DFT results

DFT-PBEsol run on tetragonal AsCs2PSr2 (No. 99) (remark: without LO-TO splitting) finished: ω_max(Γ) = 190 cm⁻¹